Simulation summary

LaY3Sn4 (Cm) | r²SCAN+SOC | D(E) averaged from about 0.4 eV below to about 0.4 eV above E_F: 0.569 states/eV per atom | ΔH_mix relative to LaSn (Cmcm) and YSn (Cmcm): 20.24 meV per atom
Ag6SnSb (P4/mmm, No. 123), neutral tin-site vacancy, 32 atoms per supercell | GGA-PBEsol | D(E) averaged from about 0.4 eV below to about 0.4 eV above E_F: 0.292 states/eV per atom
Au5Cu3 (Cmmm, No. 65), substitutional cadmium on the gold site (site 1 of 3), 1 of 20 replaced | HSE | D(E) averaged from about 0.4 eV below to about 0.4 eV above E_F: 0.223 states/eV per atom
ZrFeCoGa (F-43m, No. 216), neutral cobalt antisite on the zirconium site, 32 atoms per supercell | BEEF-vdW | D(E) averaged from about 0.4 eV below to about 0.4 eV above E_F: 0.749 states/eV per atom | spin polarization near the Fermi level: -3.32 % | net μ_spin per cell: 4.5 Bohr magnetons | largest atomic spin magnetic moment: 1.891 Bohr magnetons
Hf2V3Fe (R-3m, No. 166), neutral hafnium antisite on the iron site, 24 atoms per supercell | GGA-PBEsol | D(E) averaged from about 0.4 eV below to about 0.4 eV above E_F: 1.100 states/eV per atom
Sc3Zr3MnAs2 (P31m), Ta substituting for Zr, 1 in 9 | HSE | D(E) averaged from about 0.4 eV below to about 0.4 eV above E_F: 0.630 states/eV per atom
VIrCoGa (F-43m) | r²SCAN | D(E) averaged from about 0.4 eV below to about 0.4 eV above E_F: 0.388 states/eV per atom | spin polarization near the Fermi level: 77.07 % | largest atomic spin magnetic moment: 1.626 Bohr magnetons
Co3Ni2Cu5 (P3m1, No. 156), substitutional palladium on the copper site (site 2 of 5), 20% Pd doping | GGA-PBEsol | D(E) averaged from about 0.4 eV below to about 0.4 eV above E_F: 0.791 states/eV per atom | spin polarization near the Fermi level: -52.06 % | net μ_spin per cell: 6.276 Bohr magnetons | largest atomic spin magnetic moment: 1.769 Bohr magnetons